DFT results

Q: What does r²SCAN+U+rVV10 give for monoclinic Cs2Mn3Cl8 [C2/m, no. 12]?
A: The m*_DOS (electrons) is 0.54 m_0, the CB effective density of states at 300 K is 9.9e+18 cm^-3, the splitting between the lowest CB and the next like-spin CB is 0.24 eV, the effective hole mass is 17 m_0, the mdh* is 8.8 m_0 and the valence band effective density of states Nv at 300 K is 6.5e+20 cm^-3.

Task: estimate the r2SCAN meta-GGA result for monoclinic AgTeO3 [P21/c, no. 14].
Answer: m*_DOS (electrons) 4.1 m_0, CB effective density of states at 300 K 2.1e+20 cm^-3, CB1–CB2 separation 0.00 eV, effective hole mass 5.5 m_0, mdh* 9.3 m_0 and valence band effective density of states Nv at 300 K 7.1e+20 cm^-3

Task: estimate the r2SCAN meta-GGA result for tetragonal AlAm2TaO6 [I4/m, no. 87].
Answer: m*_DOS (electrons) 1.7 m_0, CB effective density of states at 300 K 5.8e+19 cm^-3, splitting between the lowest CB and the next like-spin CB 0.00 eV, effective hole mass 3.8 m_0, mdh* 14 m_0 and valence band effective density of states Nv at 300 K 1.3e+21 cm^-3

Task: estimate the r²SCAN+rVV10 result for monoclinic Cs3Rb2InCl6 [C2/m, no. 12].
Answer: m*_DOS (electrons) 1.6 m_0, CB effective density of states at 300 K 5e+19 cm^-3, CB1–CB2 separation 0.58 eV, effective hole mass 4.3 m_0, mdh* 4.8 m_0 and valence band effective density of states Nv at 300 K 2.6e+20 cm^-3

Task: estimate the r²SCAN+rVV10 result for orthorhombic AgGaTeS [I212121, no. 24].
Answer: m*_DOS (electrons) 0.14 m_0, CB effective density of states at 300 K 1.3e+18 cm^-3, CB1–CB2 separation 1.46 eV, effective hole mass 0.72 m_0, mdh* 0.87 m_0 and valence band effective density of states Nv at 300 K 2e+19 cm^-3

Q: What does r²SCAN+U give for cubic TiVF6 [Fm-3m, no. 225]?
A: The m*_DOS (electrons) is 7.5 m_0, the CB effective density of states at 300 K is 5.1e+20 cm^-3, the splitting between the lowest CB and the next like-spin CB is 0.02 eV, the energy of the opposite-spin conduction band minimum above the CBM is 0.45 eV, the effective hole mass is 6.8 m_0 and the mdh* is 21 m_0.

Task: estimate the r²SCAN+rVV10 result for triclinic Sb8Se3S9 [P-1, no. 2].
Answer: m*_DOS (electrons) 1.2 m_0, CB effective density of states at 300 K 3.5e+19 cm^-3, CB1–CB2 separation 0.00 eV, effective hole mass 1.4 m_0, mdh* 2.0 m_0 and valence band effective density of states Nv at 300 K 7.3e+19 cm^-3

Task: estimate the r2SCAN meta-GGA result for orthorhombic Li3Y3ZrO8 [C222, no. 21].
Answer: m*_DOS (electrons) 0.93 m_0, CB effective density of states at 300 K 2.2e+19 cm^-3, CB1–CB2 separation 0.10 eV, effective hole mass 3.4 m_0, mdh* 4.4 m_0 and valence band effective density of states Nv at 300 K 2.3e+20 cm^-3

Q: What does r²SCAN+rVV10 give for rhombohedral IrTe2Cl [R3m, no. 160]?
A: The m*_DOS (electrons) is 4.0 m_0, the CB effective density of states at 300 K is 2e+20 cm^-3, the CB1–CB2 separation is 1.38 eV, the effective hole mass is 1.8 m_0, the mdh* is 3.2 m_0 and the valence band effective density of states Nv at 300 K is 1.5e+20 cm^-3.

Task: estimate the r²SCAN+U+rVV10 result for trigonal manganese(II) bromide [P-3m1, no. 164].
Answer: m*_DOS (electrons) 5.8 m_0, CB effective density of states at 300 K 3.5e+20 cm^-3, splitting between the lowest CB and the next like-spin CB 0.82 eV, effective hole mass 2.4 m_0, mdh* 5.0 m_0 and valence band effective density of states Nv at 300 K 2.8e+20 cm^-3

Task: estimate the r2SCAN meta-GGA result for tetragonal Nb2Co2InBi [I-42d, no. 122].
Answer: m*_DOS (electrons) 3.2 m_0, CB effective density of states at 300 K 1.4e+20 cm^-3, CB1–CB2 separation 0.00 eV, effective hole mass 0.67 m_0, mdh* 1.2 m_0 and valence band effective density of states Nv at 300 K 3.1e+19 cm^-3

Task: estimate the r2SCAN meta-GGA result for rhombohedral Na4Nd3TmS8 [R-3m, no. 166].
Answer: m*_DOS (electrons) 0.63 m_0, CB effective density of states at 300 K 1.2e+19 cm^-3, CB1–CB2 separation 0.08 eV, effective hole mass 1.4 m_0, mdh* 3.7 m_0 and valence band effective density of states Nv at 300 K 1.8e+20 cm^-3

Q: What does r2SCAN meta-GGA give for orthorhombic SrLaInO4 [Pca21, no. 29]?
A: The m*_DOS (electrons) is 0.45 m_0, the CB effective density of states at 300 K is 7.5e+18 cm^-3, the CB1–CB2 separation is 0.52 eV, the effective hole mass is 1.3 m_0, the mdh* is 2.7 m_0 and the valence band effective density of states Nv at 300 K is 1.1e+20 cm^-3.

Task: estimate the r2SCAN meta-GGA result for Ba3CaTi2O8 [P-3m1].
Answer: m*_DOS (electrons) 2.0 m_0, CB effective density of states at 300 K 7.2e+19 cm^-3, CB1–CB2 separation 0.00 eV, effective hole mass 4.4 m_0, mdh* 14 m_0 and valence band effective density of states Nv at 300 K 1.3e+21 cm^-3

Task: estimate the r²SCAN+U result for trigonal FePaMoO6 [P-31c, no. 163].
Answer: m*_DOS (electrons) 0.74 m_0, CB effective density of states at 300 K 1.6e+19 cm^-3, splitting between the lowest CB and the next like-spin CB 0.32 eV, energy of the opposite-spin conduction band minimum above the CBM 1.13 eV, effective hole mass 1.6 m_0 and mdh* 1.7 m_0

Task: estimate the r2SCAN meta-GGA result for orthorhombic SrMnOS [Pnma, no. 62].
Answer: m*_DOS (electrons) 0.49 m_0, CB effective density of states at 300 K 8.7e+18 cm^-3, splitting between the lowest CB and the next like-spin CB 0.02 eV, effective hole mass 7.2 m_0, mdh* 9.8 m_0 and valence band effective density of states Nv at 300 K 7.7e+20 cm^-3

Task: estimate the r2SCAN meta-GGA result for orthorhombic CaYCuSeS2 [Cmcm, no. 63].
Answer: m*_DOS (electrons) 1.1 m_0, CB effective density of states at 300 K 2.9e+19 cm^-3, CB1–CB2 separation 0.26 eV, effective hole mass 1.1 m_0, mdh* 2.3 m_0 and valence band effective density of states Nv at 300 K 8.7e+19 cm^-3

Q: What does r²SCAN+rVV10 give for tetragonal silver tetrachlorogallate [I-4, no. 82]?
A: The m*_DOS (electrons) is 0.47 m_0, the CB effective density of states at 300 K is 8e+18 cm^-3, the CB1–CB2 separation is 2.08 eV, the effective hole mass is 9.5 m_0, the mdh* is 14 m_0 and the valence band effective density of states Nv at 300 K is 1.3e+21 cm^-3.

Task: estimate the r²SCAN+rVV10 result for trigonal CdInPuCl6 [P-31c, no. 163].
Answer: m*_DOS (electrons) 15 m_0, CB effective density of states at 300 K 1.4e+21 cm^-3, splitting between the lowest CB and the next like-spin CB 0.00 eV, energy of the opposite-spin conduction band minimum above the CBM 1.48 eV, mdh* 21 m_0 and valence band effective density of states Nv at 300 K 2.5e+21 cm^-3

Q: What does r²SCAN+rVV10 give for C18H34N4NiO14 [P-1]?
A: The m*_DOS (electrons) is 9.8 m_0, the CB effective density of states at 300 K is 7.7e+20 cm^-3, the splitting between the lowest CB and the next like-spin CB is 0.17 eV, the energy of the opposite-spin conduction band minimum above the CBM is 0.00 eV, the mdh* is 13 m_0 and the valence band effective density of states Nv at 300 K is 1.2e+21 cm^-3.

Q: What does r²SCAN+rVV10 give for monoclinic KLaSiS4 [P21/m, no. 11]?
A: The m*_DOS (electrons) is 2.1 m_0, the CB effective density of states at 300 K is 7.6e+19 cm^-3, the CB1–CB2 separation is 0.40 eV, the effective hole mass is 0.84 m_0, the mdh* is 2.9 m_0 and the valence band effective density of states Nv at 300 K is 1.2e+20 cm^-3.

Q: What does r2SCAN meta-GGA give for monoclinic TlCaO2Br [P21/m, no. 11]?
A: The m*_DOS (electrons) is 0.55 m_0, the CB effective density of states at 300 K is 1e+19 cm^-3, the CB1–CB2 separation is 1.40 eV, the effective hole mass is 2.7 m_0, the mdh* is 4.0 m_0 and the valence band effective density of states Nv at 300 K is 2e+20 cm^-3.

Q: What does r2SCAN meta-GGA give for rhombohedral Li4Ho3YS8 [R-3m, no. 166]?
A: The m*_DOS (electrons) is 1.1 m_0, the CB effective density of states at 300 K is 2.8e+19 cm^-3, the CB1–CB2 separation is 0.00 eV, the effective hole mass is 0.96 m_0, the mdh* is 2.8 m_0 and the valence band effective density of states Nv at 300 K is 1.1e+20 cm^-3.

Task: estimate the r²SCAN+U+rVV10 result for monoclinic RbCaCoBr5 [C2/c, no. 15].
Answer: m*_DOS (electrons) 23 m_0, CB effective density of states at 300 K 2.8e+21 cm^-3, splitting between the lowest CB and the next like-spin CB 0.00 eV, effective hole mass 8.9 m_0, mdh* 11 m_0 and valence band effective density of states Nv at 300 K 9.6e+20 cm^-3